Within PBEsol, InGaN2 (R3m) (-0.5% uniaxial strain along [0001]) is found to have an average transverse strain of 0.124 %.